DFT results

formula; space group; functional; mixing energy relative to W and In in the Im3̄m structure [meV atom⁻¹]
WIn; Pm3̄m; PET-MAD-S 1.6 (machine-learned potential); 944.9